First-principles data

We ran r2SCAN+rVV10 on hexagonal CdBr2 (0001) [4H polytype] grown on rhombohedral RbHoSe2 (10-14), fit 3 and found that its work of separation (WoS) is 0.220 J/m², its shortest interatomic distance across the interface is 3.47 Å and its interfacial dipole is -0.0494 eV.
When Ta4Ni3B2 (P-62m) is calculated with DFT (r2SCAN), the shear modulus G is 103 GPa and the tensile modulus is 269 GPa.
We ran r2SCAN+rVV10 on cubic RbBr (110) grown on monoclinic AlGa3N4 (010) [wurtzite (11-20)] and found that its work of separation (WoS) is 0.421 J/m², its shortest interatomic distance across the interface is 2.43 Å and its interfacial dipole is -1.76 eV.
When hexagonal Ti3Al (10-10) grown on tetragonal FeF2 (101) is calculated with r2SCAN+rVV10 (remark: this method failed a lab check: work of separation), the work of separation (WoS) is 2.46 J/m².
We ran r2SCAN+rVV10 with HSE06 band edges on a tetragonal LaOF (100)/cubic SrTiO3 (100) heterostructure, fit 2 and found that its valence band lineup (LaOF measured from SrTiO3) is -0.150 eV and its conduction band lineup (LaOF measured from SrTiO3) is 2.91 eV.
We ran r2SCAN+rVV10 with HSE06 band edges on a cubic SrTiO3 (100)/cubic LiF (100) heterostructure and found that its valence band lineup (SrTiO3 measured from LiF) is 2.74 eV and its conduction band lineup (SrTiO3 measured from LiF) is -5.77 eV.
We ran DFT (r2SCAN) on monoclinic Ca2HfSnO6 (P2_1/c, no. 14) and found that its volumetric mass density is 6.27 g/cm3, its formation energy ΔEcp relative to the most competing phases is -6 meV per atom and its cohesive energy Ec is 6.17 eV/atom.
We ran r2SCAN+rVV10 on Fm-3m ScAs(100) on P42/mnm TiO2(100) (remark: this method failed a lab check: work of separation) and found that its work of separation (WoS) is 0.725 J/m².